amorphous SiO2 with 4.1 OH per nm², reaction [C2H3O2]* + RuCp2 → C5H5* + [C2H3O2]Ru(C5H5) (RuCp2 = bis(cyclopentadienyl)ruthenium) at a full inhibitor layer of acetic acid (bound by AcOH + OH* → C2H3O2* + H2O; 3.4 per nm²), 1.45 nm² cell by r2SCAN+rVV10 (remark: not checked against measurements; from a constrained structure, not a true saddle; one patch of a glass that a learned potential made; the slab has a lower form) → E_TS relative to the separated reactants 3.25 eV, ΔE‡ (from the adsorbed state) 3.93 eV